DFT results

Compound & System & Functional & Remark & Oxygen-17 quadrupolar coupling C_Q [MHz] \\
\hline
In-Ga-O in the amorphous phase (In:Ga at. ratio 1:5) & O atom (bonded to 3 Ga; 3.85 Å from the defect) at an O vacancy (charge 0; the missing O was bonded to 3 Ga; nearest metals Ga at 1.5 Å, Ga at 2.0 Å, Ga at 2.1 Å, In at 3.5 Å and Ga at 3.7 Å) & HSE06 on r2SCAN geometries & such values missed their lab check; a learned potential made the glass & 6.05 \\